DFT results

According to PBE, a (010)-oriented surface of orthorhombic Si2TaTi (Immm, #71) (9.1 Å thick) has a D(E) averaged from about 0.2 eV below to about 0.2 eV above EF of 0.638 states/eV per atom.
According to MACE-MPA-0 (machine-learned potential), a (100)-oriented surface of tetragonal CaMnZn2 (P4/nmm, #129) (8.1 Å thick) has a specific surface energy of 0.31 J m-2.
At the rSCAN level, tetragonal Cr2O6V (P42/mnm, #136) shows a net magnetization of 0.56 μB/atom.
According to PBEsol, the (010) surface of In2SbAs (Cm) (20.1 Å film) has a mean nearest-neighbour (NN) spacing of 2.678 Å, an extent of the slab's atomic coordinates along the surface normal of 18.73 Å and a shortest nearest-neighbor distance of 2.614 Å.
At the BLYP level, the neutral V_Pb defect in hexagonal C3PbSi2 (P63mc, #186) (36-atom cell, μi = μi(pure element)) (remark: doubtful: it includes the strain energy of another functional's geometry) shows a defect formation enthalpy ΔHf of -2.43 eV.
According to SCAN, calcite-type aluminum orthoborate (R-3c, #167) has a calculated maximum gap around the Fermi energy of 6.678 eV and a calculated gap between the highest occupied and lowest unoccupied levels of 6.678 eV.
According to r²SCAN+SOC, a (111)-oriented surface of alpha′-Ag3In (12.2 Å thick) has a D(E) averaged from about 0.2 eV below to about 0.2 eV above EF of 0.351 states/eV per atom.
At the PBE level, a (11-20)-oriented surface of hexagonal titanium aluminide (TiAl) (P-6m2, #187) (7.2 Å thick) shows a D(E) averaged from about 0.2 eV below to about 0.2 eV above EF of 0.925 states/eV per atom.
According to r²SCAN+D3(BJ), a freestanding sheet of monoclinic ordered GaTe0.25Se0.75 (Cm, #8) (1 monolayer) has an E_f of -0.55 eV per atom.
According to r²SCAN, a (010)-oriented surface of orthorhombic ordered Sn0.5Si0.5O2 (Cmmm, #65) (13.0 Å thick) has an ionisation energy of 7.56 eV.
According to LDA, triclinic Br3Cl5TaY (P1, #1) has an excess enthalpy over a mechanical mixture of P2 YTaCl8 and P2 YTaBr8 of -2.234 meV atom⁻¹.
According to LDA, a freestanding sheet of rhombohedral BiGeSbTe4 (R3m, #160) (1 monolayer) (remark: doubtful) has an electron affinity (EA) of 4.99 eV.
At the r²SCAN+D3(BJ)-ATM level, the (010) surface of Na5LiC6 (Imm2) (18.2 Å film) shows a specific surface energy of 0.54 J m-2.
Measurements on MgF2 (P42/mnm) find a = 4.621 Å (tetragonal). According to PBEsol, rutile magnesium fluoride has a lattice parameter a of 4.625 Å and a c-axis lattice parameter of 3.055 Å.
According to MACE-MPA-0+D3(BJ) (machine-learned potential), monoclinic ordered Sn0.5Ge0.5Se2 (C2/m, #12) has an E_f of -0.30 eV per atom.
At the PBE+D3(BJ) level, trigonal IPPt (P3m1, #156) shows a lattice parameter a of 3.731 Å, a ρ of 9.267 g/cc, a mean nearest-neighbour (NN) spacing of 2.547 Å and a mean layer spacing of 5.247 Å.